Simulation summary

r2SCAN+rVV10 run on RaBi2O4 (C2/m, No. 12) finished: mean Bader basin volume (Ra) = 26.4 Å³, mean Bader basin volume (Bi) = 24.0 Å³, mean Bader basin volume (O) = 15.6 Å³